Computed values

With SevenNet-0 (machine-learned potential), we obtain for ordered In0.5Ga0.5P0.5Sb0.5 in No. 156 a shear modulus (VRH average) of 18.21 GPa, a Hill-averaged Young's modulus of 48.25 GPa, an elastic constant C11 of 72.43 GPa, an elastic constant C12 of 34.54 GPa, an elastic constant C13 of 29.96 GPa and an elastic constant C33 of 78.69 GPa. Calculations on Cs2CeBr6 in No. 164 with r2SCAN yield a shear modulus (VRH average) of 5.87 GPa, a Hill-averaged Young's modulus of 15.24 GPa, an elastic constant C11 of 24.56 GPa, an elastic constant C12 of 9.14 GPa and an elastic constant C13 of 6.76 GPa. Calculations on Zn2Al2S2Se3 in No. 164 with LDA yield a shear modulus (VRH average) of 25.56 GPa, a Hill-averaged Young's modulus of 66.22 GPa, an elastic constant C11 of 118.1 GPa, an elastic constant C12 of 45.96 GPa and an elastic constant C13 of 24.03 GPa. Calculations on Sr2CuSb in No. 225 with WC yield a shear modulus (VRH average) of 23.77 GPa, a Hill-averaged Young's modulus of 59.15 GPa, an elastic constant C11 of 76.77 GPa, an elastic constant C12 of 19.46 GPa and an elastic constant C44 of 20.97 GPa.